Computed values

Ca3Hg3As2Sb in P-62m by WC → theoretical Eg 0.00 eV
NbPt3S3Se5 in P3m1, +2.25% uniaxial strain along [0001] by vdW-DF3-opt2 → near-Fermi-level density of states (DOS, window half-width ≈ 0.4 eV) 0.313 states/eV per atom
Ta4Co7Ag in R-3m, no. 166, ε_[1-100] = -3%, uniaxial by DFT-PBEsol → cell volume per atom 12.7 Å^3/atom
Sr2FeTaO6 in P4/mmm, no. 123, +1% (001) biaxial strain by LAK → total magnetic moment per atom 0.49 μ_B/atom
MgTiIrAl in F-43m, no. 216 by vdW-DF-cx → bulk modulus 159 GPa
AlAg3 in Pm-3m, no. 221 by DFT-r2SCAN → c44 56.21 GPa, polycrystalline Poisson's ratio ν (Hill average) 0.374
HfTi2PdNi3Sb4 in Pm, no. 6 by DFT-r2SCAN → θD^el 292.8 K
ordered MoTe1.75Se0.25 in Cm, no. 8 by TPSS (remark: doubtful: it includes the strain energy of another functional's geometry) → enthalpy of formation -0.31 eV per atom
V4Fe2NiPtSn4 in I-4, no. 82 by DFT-PBEsol → c13 115.2 GPa, c33 258.1 GPa, c44 43.68 GPa, polycrystalline Poisson's ratio ν (Hill average) 0.363, longitudinal acoustic velocity (polycrystalline average) 5.107 km/s, S-wave velocity of the polycrystalline material 2.367 km/s
Sr3Sc2O5Te in P4/mmm by r2SCAN0 → theoretical Eg 4.14 eV
MgAlAsSe in R3m, no. 160 by DFT-PBEsol (remark: without LO-TO splitting) → maximum zone-center phonon frequency (no LO-TO splitting) 340 cm⁻¹
Mn2GeCl6 in C2/m, spins up-down-up-down by optB86b-vdW+U → total magnetic moment per atom 0.00 μ_B/atom
MgMnSi in P4/nmm, +2.4% uniaxial strain along [001] by rVV10 → total magnetic moment per atom 0.58 μ_B/atom
Mn2Li3Au3 in Pmmm by DFT-HSE06 (remark: not the ground state) → lowest ω_opt(Γ) (< 0 if imaginary) 30.92 cm⁻¹
Hf2CoNiSi4 in Pm by DFT-r2SCAN → cell volume per atom 13.7 Å^3/atom
Na2Ga2SeTe3 in Fmm2, -1.2% biaxial strain in the (010) plane by DFT-PBEsol → lattice constant a 6.573 Å, cell length b 11.44 Å, unit-cell parameter c 11.08 Å, calculated density 5.159 g cm⁻³, mean nearest-neighbour distance 2.728 Å, minimum distance from Ga to its nearest neighbors 2.441 Å
Ru2N in I41/amd, no. 141 by DFT-r2SCAN → near-Fermi-level density of states (DOS, window half-width ≈ 0.2 eV) 1.186 states/eV per atom
Y5Cu4Al in P4/mmm, no. 123, using the Sc5Cu4Al cell parameters by DFT-r2SCAN → c33 194.1 GPa, c44 72.11 GPa, polycrystalline Poisson's ratio ν (Hill average) 0.342, longitudinal acoustic velocity (polycrystalline average) 5.637 km/s, S-wave velocity of the polycrystalline material 2.761 km/s, θD^el 355.9 K
ordered WSe1.2Te0.8 in P-3m1, no. 164, using the Pt5Se6Te4 cell parameters by EV93 → near-Fermi-level density of states (DOS, window half-width ≈ 0.4 eV) 0.929 states/eV per atom
Sc2Cd in I4/mmm, no. 139 by LAK → near-Fermi-level density of states (DOS, window half-width ≈ 0.2 eV) 1.325 states/eV per atom, Fermi velocity averaged over the Fermi surface 2.731 10⁵ m/s
FeNi2B in Pnma, +0.5% biaxial strain in the (001) plane by DFT-PBEsol → cell volume per atom 9.3 Å^3/atom
CoPtCu5 in R3m, no. 160, -1.2% (0001) biaxial strain by DFT-r2SCAN → near-Fermi-level density of states (DOS, window half-width ≈ 0.2 eV) 0.397 states/eV per atom, DOS spin polarization near EF -24.70 %, max. atomic spin moment ms 1.964 μB, strain energy 4.512 meV/atom, mean in-plane stress σ∥ (positive = tensile) -5.187 GPa
MnFe2Co3 in C2/m, no. 12 by DFT-HSE06 → total magnetic moment per atom 2.47 μ_B/atom
Cu3Co in Immm, no. 71 by DFT-r2SCAN → cell volume per atom 11.5 Å^3/atom